Simulation summary

Cu2ZrF8 in I222 was studied in HSE06, where its calculated bandgap equals 5.4 eV.
Within r2SCAN+rVV10, Ba12Ga3O4 in Im-3 is found to have a calculated bandgap of 0.0 eV.
Ba₂RhRuO₆ in C2/m was studied in HSE06, where its calculated bandgap equals 0.8 eV.
Within r2SCAN, Ni₅Al₆ in Immm is found to have a calculated bandgap of 0.0 eV.
Rb₃Ac(BO₃)₂ in P3̄m1 was studied in HSE06, where its calculated bandgap equals 4.3 eV.
Mg₃ZnO₄ in P4/mmm was studied in GW (G0W0 from r2SCAN), where its calculated bandgap equals 5.4 eV.
Within r2SCAN, Nb2V4Au3C3 in C2/c is found to have a calculated bandgap of 0.0 eV.
Mn₂Ti₂O₇ in C2/m was studied in HSE06, where its calculated bandgap equals 1.6 eV.
Within r2SCAN, YScAu₄Ga₂ in R3̄m is found to have a calculated bandgap of 0.0 eV.
BaYCuSe₃ in Cmcm was studied in HSE06, where its calculated bandgap equals 1.8 eV.
Within HSE06, Er2(CO3)3 in I213 (remark: 4f levels left out) is found to have a calculated bandgap of 7.8 eV.
Within HSE06, C₁₀H₁₀V in P2₁/c is found to have a calculated bandgap of 3.8 eV.
Pd₈Ag₂Al in C2/m was studied in r2SCAN, where its calculated bandgap equals 0.0 eV.
Mn₂NbTe₃ in P2₁/m was studied in r2SCAN+rVV10, where its calculated bandgap equals 0.2 eV.
Pu₂Ti₂O₇ in C2/m was studied in r2SCAN+U, where its calculated bandgap equals 1.8 eV.
Within r2SCAN+rVV10, K₂Na₂HgSb₂ in R3̄m is found to have a calculated bandgap of 1.1 eV.
TiRh₄ in I4/m was studied in HSE06, where its calculated bandgap equals 0.0 eV.
Within HSE06, Y₇SiSe₅ in Cmcm is found to have a calculated bandgap of 0.0 eV.
Nd₂Si₂O₇ (neodymium disilicate) in P2₁/c was studied in r2SCAN (remark: 4f levels left out), where its calculated bandgap equals 5.2 eV.
Within r2SCAN, Y4CoAg in F-43m is found to have a calculated bandgap of 0.0 eV.
Sr₃CaPtO₆ in R3̄c was studied in HSE06, where its calculated bandgap equals 4.1 eV.
Within r2SCAN, ScCoAl₃ in Pnma is found to have a calculated bandgap of 0.0 eV.
Within HSE06, Tl₂CuRhBr₆ in Fm3̄m is found to have a calculated bandgap of 1.0 eV.
CsHgCo₂Br₈ in R3̄ was studied in HSE06, where its calculated bandgap equals 0.0 eV.